DFT results

Q: What does HSE06 hybrid DFT give for Cu2SiO3 [Cmcm, no. 63]?
A: The calculated energy gap is 3.29 eV.

Task: estimate the HSE06 hybrid DFT result for In2Ga2TeSe3Cl4 [P1, no. 1].
Answer: calculated energy gap 3.12 eV

Q: What does r2SCAN meta-GGA give for ZnGaGeN3 [Cm, no. 8]?
A: The high-frequency dielectric constant ε∞ (r2SCAN) is 5.66.

Task: estimate the r²SCAN+D4 result for Ge2As2Se5 [P-3m1].
Answer: incompressibility 42 GPa